DFT results

[r²SCAN+rVV10] SrLaO2At (P21/m): average electron effective mass = 0.33 m₀
[DFT-r2SCAN] YFeCo (Imma): volume-normalized absorption cross section of a small nanosphere in water (400–700 nm) = 15 μm²/μm³, volume-normalized absorption cross section of a small nanosphere in water (700–1350 nm) = 4.1 μm²/μm³